Simulation summary

crystal, symmetry, method, electron effective mass [electron masses]
ZnAl4As4S, R3m, SG4, 0.33